1. gamma-Ca3(PO4)2 (10-11) surface, outermost layer half a layer of Ca, subsurface Ca and O, from the bulk band edges: HSE06 electron affinity χ -1.21 eV
2. P2O5 (Fdd2), (110) surface, ending in O over O and P, from the bulk band edges: r2SCAN electron affinity χ 4.52 eV
3. olivine-type CaYGaO4 (100) surface, outermost layer O, subsurface 2 Ca, from the bulk band edges: HSE06 electron affinity χ 0.92 eV
4. Hg2SnS2Br2 (P21/c), (100) surface, ending in Br over SnS, from the bulk band edges: r2SCAN+rVV10 electron affinity χ 3.78 eV
5. LaCuO3 (Pm-3m), (221) surface, ending in half a plane of CuO2 over LaO, from the bulk band edges: r2SCAN electron affinity χ 5.13 eV
6. cubic ordered AlSb0.125As0.875 (110) surface (F-43m), outermost layer Al4As4, subsurface Al4SbAs3, from the bulk band edges: r2SCAN electron affinity χ 3.97 eV
7. monoclinic LuNbO4 (001) surface (P2/c), outermost layer O, subsurface O and LuNb, from the bulk band edges: HSE06 electron affinity χ 3.61 eV
8. orthorhombic K2CuF4 (110) surface (Cmce), outermost layer F, subsurface KF, from the bulk band edges: HSE06 electron affinity χ 2.54 eV
9. rhombohedral Ba3MgPtO6 (10-11) surface (R-3c), outermost layer O, subsurface BaMg, from the bulk band edges: r2SCAN electron affinity χ 0.63 eV
10. ilmenite-type LiNbO3 (10-17) surface, outermost layer O, subsurface half a layer of Li, O and Nb2O2, from the bulk band edges: r2SCAN electron affinity χ 3.23 eV [measured: LiNbO3 (R3c): electron affinity = 1.5 eV]
11. tetragonal ordered Hg0.5Cd0.5Te (100) surface (P-4m2), outermost layer CdTe, subsurface HgTe, from the bulk band edges: r2SCAN+rVV10 electron affinity χ 4.90 eV
12. M'-TmTaO4 (11-1) surface, outermost layer O, subsurface 2 O, from the bulk band edges: HSE06 (remark: 4f levels left out) electron affinity χ 2.69 eV